DFT results

Within DFT (r2SCAN), Sc6Ir5Zn (Immm) is found to have a reflectivity (450 nm) of 32 %, a reflectivity (550 nm) of 47 %, a reflectivity (633 nm) of 61 % and a reflectivity (650 nm) of 64 %. Within DFT (r2SCAN), FeRhIrAl (F-43m) is found to have a reflectivity (450 nm) of 53 %, a reflectivity (550 nm) of 56 %, a reflectivity (633 nm) of 53 % and a reflectivity (650 nm) of 53 %. Within DFT (r2SCAN), YCuAuIn (F-43m) is found to have a reflectivity (450 nm) of 49 %, a reflectivity (550 nm) of 66 %, a reflectivity (633 nm) of 69 % and a reflectivity (650 nm) of 67 %. SrPdPtSn (R3m) was studied in DFT (r2SCAN), where its reflectivity (450 nm) equals 39 %, its reflectivity (550 nm) equals 51 %, its reflectivity (633 nm) equals 59 % and its reflectivity (650 nm) equals 61 %.